Q: What does DFT-r2SCAN give for BiGaIn₁₄ (P4/mmm)?
A: The colour CIELAB (L*) is 95, the colour CIELAB (a*) is -1, the colour CIELAB (b*) is 0.00 and the colour CIELAB (C*) is 1.

Q: What does DFT-r2SCAN give for Sn₃Rh₄La₂As (P4̄m2)?
A: The colour CIELAB (L*) is 74, the colour CIELAB (a*) is -2, the colour CIELAB (b*) is 5 and the colour CIELAB (C*) is 5.

Q: What does DFT-r2SCAN give for Ga₃PtRhSc₃Ge (P6̄)?
A: The colour CIELAB (L*) is 77, the colour CIELAB (a*) is 0.00, the colour CIELAB (b*) is 3 and the colour CIELAB (C*) is 3.

Q: What does DFT-r2SCAN give for AgRhMg₄La₂ (Amm2)?
A: The colour CIELAB (L*) is 82, the colour CIELAB (a*) is -1, the colour CIELAB (b*) is 3 and the colour CIELAB (C*) is 4.

Q: What does DFT-r2SCAN give for Sc₂Sr₂Ge₂O (I4/mmm)?
A: The colour CIELAB (L*) is 68, the colour CIELAB (a*) is 1, the colour CIELAB (b*) is -5 and the colour CIELAB (C*) is 5.

Task: estimate the DFT-r2SCAN result for AgZr₂ (I4/mmm).
Answer: colour CIELAB (L*) 80, colour CIELAB (a*) 1, colour CIELAB (b*) -4 and colour CIELAB (C*) 4

Q: What does DFT-r2SCAN give for Hf3Rh4Al (P4/mmm)?
A: The colour CIELAB (L*) is 66, the colour CIELAB (a*) is 6, the colour CIELAB (b*) is -3 and the colour CIELAB (C*) is 7.

Task: estimate the DFT-r2SCAN result for ZnCu₃Zr (P2₁/m).
Answer: colour CIELAB (L*) 80, colour CIELAB (a*) 0.00, colour CIELAB (b*) 8 and colour CIELAB (C*) 8